DFT results

DFT (PBEsol) predicts that rhombohedral V$_{3}$Co$_{4}$Zn (R-3m) has a heat of formation of -0.14 eV/atom.

revM06 gives rhombohedral BeCdZn$_{2}$Te$_{4}$ (R3m) a calculated band gap of 3.56 eV.

MACE-MPA-0 (machine-learned potential) gives TaNiCo4 (F-43m) an atomic volume of 12.1 Å³/atom.

r2SCAN meta-GGA predicts that LaOsGe3 (I4mm) has a density of states N(E) averaged over approximately E$_{F}$ ± 0.2 eV of 0.372 states/eV per atom, an orientationally averaged unscreened plasma frequency of 3.752 eV, a bare in-plane plasma frequency ω$_{p}$,ab of 3.251 eV, an ω$_{p}$ ∥ c of 4.594 eV, a direction-averaged ρλ of 19.66 10⁻¹⁶ Ω m² and an ab-plane ρ × λ of 25.72 10⁻¹⁶ Ω m².